Q: What does r2SCAN+SOC give for rhombohedral Ba4AgAu2Bi [R3m] (R3m site ordering, fraction of unlike pairs = 75%) (remark: doubtful: it includes the strain energy of another functional's geometry)?
A: The energy relative to the R-3m ordering is -0.554 meV/atom.

Q: What does DFT-HSE06 give for Y5Ti3N8 [I4/mmm] (C2/m order with 58% unlike pairs) (remark: doubtful: it includes the strain energy of another functional's geometry)?
A: The energy relative to the R-3m ordering is 82.55 meV/atom.

Q: What does MS-PBEl give for Au2SnSb [Imma] (remark: doubtful: it includes the strain energy of another functional's geometry)?
A: The energy relative to the R-3m ordering is 1.740 meV/atom.

Task: estimate the RPA@r2SCAN result for monoclinic Sb2AsTe [P2/m] (P2/m site ordering, fraction of unlike pairs = 67%) (remark: doubtful: it includes the strain energy of another functional's geometry).
Answer: energy relative to the R-3m ordering 57.30 meV/atom